DFT results

Task: estimate the rev-vdW-DF2 result for the cyclo-C(CH2O)CHCHCHCH adsorption structure on Rh(100).
Answer: smallest bond length between O of the adsorbate and Rh of the surface 2.07 Å, smallest bond length between C of the adsorbate and Rh of the surface 2.14 Å, r(O–C) within the adsorbate 1.43 Å and maximum C-C bond length within the adsorbate 1.51 Å